Calculated properties

With PET-OMat-S (machine-learned potential), we obtain for IrAgNi2Al4 (space group R-3m) a volume of 13.6 Å³/atom.